{"compound": "wurtzite GaN", "space_group": "P6_3mc", "system": "As dopant on a N site adjacent to a Fe dopant on a Ga site, charge +2, spin 5/2, about Cs symmetry, nucleus: Ga with 4 N at 1.93 to 1.96 Å, 3.29 Å from the atom with the most spin, mean of 2 alike", "method": "r2SCAN on HSE06 geometries", "remark": "a state with opposed spins is lower; not HSE06's ground state; not a gapped ground state in this method", "e²qQ/h for ⁶⁹Ga [MHz]": -7.91, "spin-up minus spin-down electron count in the atom's Voronoi cell [electrons]": 0.011}